Al(CH₃)F₂* dissociation into AlF₂* and CH₃* on Mo(111) | r2SCAN+rVV10//rev-vdW-DF2 (remark: this method puts whole depositions too far uphill) | reaction energy (each species adsorbed separately) 0.22 eV
decomposition of the BO adsorbate to B and O adatoms on ruthenium (101̄5) | optB88-vdW//rev-vdW-DF2 (remark: not checked against measurements) | reaction energy (each species adsorbed separately) 0.54 eV